At the PBEsol+DMFT level, fcc cobalt shows a largest paramagnetic-state d-shell local moment at long times of 0.734 μB and a largest instantaneous d-electron local moment of 1.613 μB.